First-principles data

At the MACE-MPA-0 (machine-learned potential) level, Zr₂OsSi₂ (C2/m) (on the lattice of Zr2FeSi2) shows an arithmetic mean of the Voigt and Reuss shear moduli of 103.9 GPa, a VRH Young's modulus of 272.7 GPa, a Poisson's ratio (Hill) of 0.312, a polycrystalline longitudinal sound velocity of 6.546 km/s, a polycrystalline shear wave velocity of 3.419 km/s and a Debye temperature from elastic constants of 451.7 K.